First-principles data

1. adsorbate-free monoclinic ZrO<sub>2</sub>(-111) surface, ordered monolayer of the carboxylic acid C13H23F3O2 (R-COOH → RCOO* + H*, R = 12,12,12-trifluorododecyl, H* on a surface anion): BEEF-vdW on rev-vdW-DF2 geometries (remark: not checked against measurements; a small difference, which magnifies errors) reaction energy per additional molecule as coverage goes from 2.25 to 4.51 nm⁻² (negative if favourable) -1.0 eV
2. bare rutile TiO2(110), ordered monolayer of the phosphonic acid C7H9O3P (R-PO(OH)2 → RPO3H* + H*, R = benzyl, H* on a surface anion): rev-vdW-DF2 (remark: not checked against measurements; sensitive to the slab's thickness; a small difference, which magnifies errors; at one density or more, not every molecule is bonded to the surface; at one density or more, protons moved, so the layer isn't quite the equation's product) reaction energy per additional molecule as coverage goes from 3.49 to 5.23 nm⁻² (negative if favourable) -0.8 eV
3. clean (110) facet of NiAl, ordered monolayer of the sulfonic acid C12H26O3S (R-SO3H → RSO3* + ½ H2, R = dodecyl): BEEF-vdW on rev-vdW-DF2 geometries (remark: not checked against measurements; a small difference, which magnifies errors) reaction energy per additional molecule as coverage goes from 3.46 to 4.33 nm⁻² (negative if favourable) -2.2 eV
4. bare rutile SnO2(110), ordered monolayer of the phosphonic acid C11H23O3P (R-PO(OH)2 → RPO3H* + H*, R = undec-10-enyl, H* on a surface anion): rev-vdW-DF2 (remark: not checked against measurements; sensitive to the slab's thickness; a small difference, which magnifies errors; at one density or more, a proton has passed between the heads, so the equation gives their average form; at one density or more, protons moved, so the layer isn't quite the equation's product) reaction energy per additional molecule as coverage goes from 2.33 to 3.11 nm⁻² (negative if favourable) -3.0 eV